First-principles data

Ge3Si3C2 [P3m1], (11-20) slab, t_film = 5.0 Å | GGA-PBEsol | work function 4.8 eV
Ba2GeSe2S2 [P21/m] | HSE06@PBE | computed band gap 2.7 eV
monoclinic cobalt monogermanide, (100) slab, t_film = 17.1 Å | MS2 | density of states within about 0.2 eV of the Fermi level 0.543 states/eV per atom
barium strontium silicide (BaSrSi4) [P2/m], point defect Al_Si (site 1 of 2), 1/16 substitution | GGA-PBE | density of states within about 0.4 eV of the Fermi level 0.333 states/eV per atom
tungsten molybdenum nitride (WMo3N4) [P-6m2], (11-20) slab, t_film = 5.7 Å | GGA-PBE | density of states within about 0.2 eV of the Fermi level 0.570 states/eV per atom
Hf3CN2 [P21/m] | r2SCAN meta-GGA | lattice constant a 5.584 Å | lattice constant b 3.221 Å | lattice constant c 7.881 Å | density 13.48 g/cm³ | mean distance to the nearest neighbour 2.253 Å | β of the conventional cell 90.03 °
InBP2 [P3m1], (11-20) slab, t_film = 3.6 Å | r2SCAN meta-GGA | mean distance to the nearest neighbour 2.028 Å | distance between the film's outermost nuclei 2.610 Å | shortest distance between two atoms 1.870 Å
TiVZn6 [P4/mmm], neutral Zn vacancy (next to 2 Ti, 2 V and 8 Zn), 32-atom cell, from the pure elements | GGA-PBE (remark: doubtful) | formation energy 1.7 eV
NaCl-type lithium hydride, (110) slab, t_film = 18.3 Å | HSE06 hybrid DFT | computed smallest direct gap 3.948 eV
WS2 (tungsten(IV) sulfide) [P63/mmc], isolated sheet, 1 ML | PBE+D3(BJ) | formation energy -0.9 eV per atom
nickel(II) aluminate spinel | GGA-PBEsol (remark: doubtful) | density of states within about 0.4 eV of the Fermi level 0.422 states/eV per atom | spin polarisation near the Fermi level -99.90 %
GaAs (gallium monoarsenide), film, in (110) orientation,, slab thickness of about 8 Å | HSE06@PBE | electron affinity 3.7 eV
indium gallium phosphide (In4GaP5) [Cm], point defect V_In⁰ (site 4 of 4), 30-atom cell, chemical potentials of the pure elements | MACE-MPA-0 (machine-learned potential) | formation energy 2.9 eV
tantalum niobium carbide (TaNb2C3) [I4/mmm], (001) slab, t_film = 20.2 Å | DFT-LDA | work function 4.1 eV
δ′-dititanium nitride, point defect C_N, 1/10 substitution | MACE-MPA-0 (machine-learned potential) | substitution energy 2.1 eV
potassium lanthanum titanium oxide (KLaTi2O6) [P4/mmm], point defect Ba_La, 1/4 substitution | r2SCAN meta-GGA | substitution energy 4.2 eV
ScGaN2 [R-3m], (10-10) surface, 3.6 Å film | GGA-PBEsol | computed band gap 1.0 eV
InGaNSb [R3m] | GGA-PBE | density of states within about 0.4 eV of the Fermi level 0.239 states/eV per atom
CrSiTe3, Fe substituting for Cr in a sheet, 1 in 6 | r2SCAN meta-GGA (remark: doubtful: the run may have ended in a false, metastable or unconverged electronic or spin state) | work function 5.0 eV
gallium aluminum arsenide (GaAlAs2) [R3m], (11-20) slab, t_film = 10.0 Å | r2SCAN meta-GGA | ionization energy 5.4 eV
CsRbScInF6 [F-43m] | GGA-PBE | volume 21 Å³ per atom
B1 zirconium(III) nitride | DFT-LDA | density of states within about 0.4 eV of the Fermi level 0.313 states/eV per atom
SnGe2SeTe2 [P3m1] | r2SCAN meta-GGA | volume 28 Å³ per atom
cadmium magnesium zinc oxide (Cd2MgZn3O6) [Cm] | GGA-PBE | hole mass (harmonic mean over directions) 0.416 m_e | energy of mixing from CdZn2O3 and CdMg2O3 in the Cm structure -1.373 meV/atom